Calculated properties

Calculations on an Be atom occupying an W site in amorphous W₃₆Si₁₄N₅₀ (mean over sites) with r²SCAN (remark: not checked against measurements; a learned potential made the glass; some hops don't start from their lowest state; some hops differ from the host atom's; other atoms move most in some hops; sites were chosen for an easy hop of the host's atom) yield a vacancy-hop activation energy relative to W self-diffusion (migration barrier difference minus binding energy) of -0.88 eV.